DFT results

Formula & Symmetry & Theory & Free-carrier plasma frequency [eV] & Root-mean-square Fermi velocity [×10⁵ m/s] & ρλ [×10⁻¹⁶ Ω m²] & ω$_p$,min [eV] & Maximum Drude plasma frequency [eV] & Best-axis ρλ [×10⁻¹⁶ Ω m²] \\
\hline
NbNiRhGa & I-4m2 & r2SCAN & 1.81 & 3.22 & 52.8 & 1.47 & 2.34 & 33.8 \\
Ca3Ag3Zn & C2/m & r2SCAN & 3.73 & 5.31 & 20.3 & 2.92 & 4.09 & 17.0 \\
monoclinic PaCr$_2$Li$_3$Te$_6$ & C2/m & r2SCAN+rVV10 & 1.35 & 2.49 & 72.6 & 0.66 & 1.68 & 48.9 \\
tetragonal Ni$_2$LaGe$_3$ & I4/mmm & r2SCAN & 3.93 & 4.51 & 14.9 & 2.38 & 4.51 & 11.4 \\